Within r2SCAN+rVV10, SmAuSb2 [P4/nmm] is found to have a worst-axis resistivity scaling figure of merit ρ_0 × λ of 45.0 ×10⁻¹⁶ Ω m².